Q: What does RPBE//r2SCAN+rVV10 give for tetrakis(tert-butoxo)hafnium adsorbed on O-terminated TiN(111) with 1 ML O on the sites of the next N layer and H on 1/3 of the O atoms (1.62 nm² supercell) (remark: not checked against measurements; a lower, reacted state exists)?
A: The molecular adsorption energy (negative if bound) is 1.98 eV.

Task: estimate the rev-vdW-DF2//r2SCAN+rVV10 result for bis(hexafluoroacetylacetonato)copper adsorbed on a-SiO₂ with an OH site density of 4.1 sites/nm² (2.90 nm² supercell) (remark: not checked against measurements; one patch of a glass that a learned potential made; the slab has a lower form).
Answer: molecular adsorption energy (negative if bound) -1.10 eV

Q: What does ωB97M-V//r2SCAN+rVV10 give for tetrakis(dimethylamido)hafnium adsorbed on a full inhibitor layer of imidazole (bound by imidazole + OH* → C3H3N2* + H2O; 3.3 per nm²) on amorphous HfO2 with 6.7 OH per nm² (1.19 nm² cell) (remark: not checked against measurements; one patch of a glass that a learned potential made)?
A: The molecular adsorption energy (negative if bound) is -1.59 eV.

Task: estimate the RPBE//r2SCAN+rVV10 result for H2O adsorbed on a full inhibitor layer of bis(dimethylamino)dimethylsilane (bound by SiMe2(NMe2)2 → SiC4H12N* + C2H6N*; 1.3 per nm²) on clean (001) surface of C54-type TiSi₂ (1.57 nm² supercell) (remark: r2SCAN+rVV10 missed its lab check on layers' densities and losses; the slab has a lower form).
Answer: molecular adsorption energy (negative if bound) -0.09 eV

Q: What does r2SCAN+rVV10 give for tris(methylcyclopentadienyl)yttrium adsorbed on a full inhibitor layer of (dimethylamino)trimethylsilane (bound by SiMe3(NMe2) → SiC5H14N* + ½ H2; 2.0 per nm²) on bare W(110) (1.48 nm² cell) (remark: not checked against measurements)?
A: The molecular adsorption energy (negative if bound) is -0.77 eV.

Task: estimate the rev-vdW-DF2//r2SCAN+rVV10 result for H2 adsorbed on a full inhibitor layer of (dimethylamino)dimethyl(octyl)silane (bound by SiMe2(nOct)(NMe2) + H* → SiC10H23* + C2H7N; 2.7 per nm²) on a-Al₂O₃ with an OH site density of 7.2 sites/nm² (1.11 nm² supercell) (remark: r2SCAN+rVV10 missed its lab check on layers' densities and losses; includes a surface proton's move; one patch of a glass that a learned potential made; the slab has a lower form).
Answer: molecular adsorption energy (negative if bound) -0.12 eV

Task: estimate the optB88-vdW//r2SCAN+rVV10 result for H2O adsorbed on a full inhibitor layer of butanoic acid (bound by nPrCOOH → C4H7O2* + ½ H2; 6.1 per nm²) on bare Cu(111) (1.48 nm² cell) (remark: r2SCAN+rVV10 missed its lab check on layers' densities and losses; includes a rearrangement of the surface).
Answer: molecular adsorption energy (negative if bound) -0.70 eV

Q: What does r2SCAN+rVV10 give for bis(hexafluoroacetylacetonato)copper adsorbed on a full inhibitor layer of aniline (bound by aniline → C6H6N* + ½ H2; 1.9 per nm²), less one molecule per cell, on bare Ru(0001) (1.57 nm² cell) (remark: not checked against measurements)?
A: The molecular adsorption energy (negative if bound) is -3.77 eV.